Computed values

At the PET-MAD-S 1.6 (machine-learned potential) level, rhombohedral Al$_{2}$AsSb (No. 160) shows a volume per atom of 26.2 Å^3/atom.

At the PBE level, SmB5P (P4mm) (+1.2% uniaxial strain along [001]) shows an a-axis lattice constant of 4.230 angstrom, a lattice constant c of 4.590 angstrom, a ρ of 4.758 g cm⁻³, an average nearest-neighbor distance ⟨d$_{NN}$⟩ of 1.866 angstrom, a distance from phosphorus to the closest atom in its first coordination shell of 1.853 angstrom and a maximum first-shell bond length around phosphorus of 2.029 angstrom.

At the optB88-vdW level, cubic MgAu$_{4}$Sn (No. 216) (same cell size and shape as MgCu$_{4}$Sn) shows a near-Fermi-level density of states (DOS, window half-width ≈ 0.2 eV) of 0.246 states/eV per atom.

At the MACE-MPA-0 (machine-learned potential) level, orthorhombic In$_{3}$PAs$_{2}$ (No. 21) shows a K$_{0}$ of 58 GPa.

At the LDA level, tetragonal V$_{8}$CP (No. 123) (external pressure of 6 GPa) shows a volume per atom of 13.0 Å^3/atom.

At the PBE level, orthorhombic Tl$_{2}$PbSnICl$_{5}$ (No. 47) shows a ρ of 4.484 g cm⁻³, an average nearest-neighbor distance ⟨d$_{NN}$⟩ of 3.033 angstrom, an a-axis lattice constant of 5.595 angstrom, a cell parameter along the b axis of 6.147 angstrom, a lattice constant c of 11.18 angstrom and an average distance from the Tl site to its 12 nearest neighbors of 4.092 angstrom.

At the PBE level, orthorhombic Ca$_{2}$SrTi$_{3}$O$_{9}$ (No. 38) (-4.5% [100] uniaxial strain, lateral dimensions fixed) shows a m$_{e}$* of 0.63 mₑ.

At the PBE level, a 2D sheet of MnGaAlS$_{4}$ (remark: not the ground state; doubtful) shows a WF of 3.63 eV.

According to PBEsol, Ni4PtGe (P-6m2) has a volume per atom of 11.9 Å^3/atom.

At the PET-OMat-S (machine-learned potential) level, trigonal NbSiC$_{2}$ (No. 156) shows an elastic constant C$_{44}$ of 25.35 GPa.

At the MACE-MPA-0 (machine-learned potential) level, hexagonal Cd$_{2}$InAlO$_{5}$ (No. 194) shows a G$_{VRH}$ of 33.63 GPa, a Young's modulus E in the Hill approximation of 92.78 GPa, an elastic constant C$_{11}$ of 168.5 GPa, an elastic constant C$_{12}$ of 95.92 GPa, an elastic constant C$_{13}$ of 99.24 GPa and an elastic constant C$_{33}$ of 246.2 GPa.

At the PBE+D3(BJ) level, trigonal In$_{3}$GaSe$_{2}$S$_{2}$ (No. 156) (-3.6% (0001) biaxial strain) shows an a-axis lattice constant of 3.739 angstrom, a lattice constant c of 16.60 angstrom, a ρ of 5.257 g cm⁻³, an average nearest-neighbor distance ⟨d$_{NN}$⟩ of 2.519 angstrom, a distance from indium to the closest atom in its first coordination shell of 2.504 angstrom and a maximum first-shell bond length around indium of 2.772 angstrom.